Computed values

TASK run on an O vacancy with added F near the interface of Al2O3 on In-terminated InAs(001), 0.4 Å into the amorphous Al2O3 from interface 1, the upper cation-terminated (001) face of InAs against Al2O3 (remark: one site in one model; one charge is only metastable; includes a wider rearrangement of the stack; the same calculation in HSE06 missed its lab check) finished: E_t − E_v (+1/-1), InAs = 1.24 eV
HISS run on substitutional In on the As site near the In-terminated InAs(001) surface covered with HfO₂, 8.2 Å into the InAs from interface 1, the upper cation-terminated (001) face of InAs against HfO₂, site bonded to 4 In (remark: one site in one model; a metastable level in HSE06; includes a wider rearrangement of the stack; its depth differs with its charge; the same calculation in HSE06 missed its lab check) finished: E_t − E_v (+4/+3), InAs = 0.09 eV